DFT-r2SCAN run on amorphous InGaZnO4, O atom (bonded to 1 In and 2 Ga; 3.84 Å from the defect) at interstitial H (charge -1; as a hydroxyl; nearest metals Zn at 2.4 Å, Zn at 2.5 Å, Ga at 2.5 Å, Ga at 2.5 Å and In at 2.8 Å) (remark: not checked against measurements; a learned potential made the glass; metals trap two of the electrons, and in HSE06 such forms are almost never as stable as charge +1; without the cell's charged background, about 0.2 eV higher per unit of positive charge; with the core hole its sign may differ) finished: initial-state ΔBE(O 1s) vs. the O mean in the defect-free film = -0.25 eV, O 1s binding energy shift without final-state effects, relative to the same atom in the absence of the defect = -0.17 eV
DFT-r2SCAN run on amorphous Ga-Zn oxide (Ga:Zn = 1:5), O atom (bonded to 1 Ga and 3 Zn; 3.20 Å from the defect) at interstitial H (charge -1; as H on metal; nearest metals Zn at 1.6 Å, Zn at 1.8 Å, Zn at 2.6 Å, Ga at 2.9 Å and Zn at 3.2 Å) (remark: not checked against measurements; a learned potential made the glass; usually not the lowest form at this charge; without the cell's charged background, about 0.2 eV higher per unit of positive charge; with the core hole its sign may differ) finished: initial-state ΔBE(O 1s) vs. the O mean in the defect-free film = 0.17 eV, O 1s binding energy shift without final-state effects, relative to the same atom in the absence of the defect = -0.40 eV
DFT-r2SCAN run on amorphous In2O3, O atom (bonded to 4 In; 3.10 Å from the defect) at interstitial H (charge -1; as a hydroxyl; nearest metals In at 2.6 Å, In at 2.7 Å, In at 2.7 Å, In at 2.8 Å and In at 2.9 Å) (remark: not checked against measurements; a learned potential made the glass; it may ionize in a larger cell; metals trap two of the electrons, and in HSE06 such forms are almost never as stable as charge +1; without the cell's charged background, about 0.2 eV higher per unit of positive charge; with the core hole its sign may differ) finished: initial-state ΔBE(O 1s) vs. the O mean in the defect-free film = -0.31 eV, O 1s binding energy shift without final-state effects, relative to the same atom in the absence of the defect = -0.07 eV
DFT-r2SCAN run on amorphous In-Ga oxide (In:Ga = 2:1), O atom (bonded to 2 In and 1 Ga; 3.72 Å from the defect) at an O vacancy holding two H (charge +2; as one H on metal and a hydroxyl; the missing O was bonded to 3 In and 1 Ga; nearest metals In at 2.1 Å, Ga at 2.1 Å, In at 2.4 Å, In at 2.6 Å and In at 3.3 Å) (remark: not checked against measurements; a learned potential made the glass; without the cell's charged background, about 0.2 eV higher per unit of positive charge; with the core hole its sign may differ) finished: initial-state ΔBE(O 1s) vs. the O mean in the defect-free film = -0.41 eV, O 1s binding energy shift without final-state effects, relative to the same atom in the absence of the defect = 0.18 eV